compound  symmetry  system  theory  surface energy γ [J/m^2]
ScNi3Cu2  Cmmm  (130) surface, no spin  r2SCAN meta-GGA  1.9
(100) Mg6 O8 Ti1 surface  P4_332  -  r2SCAN meta-GGA  1.1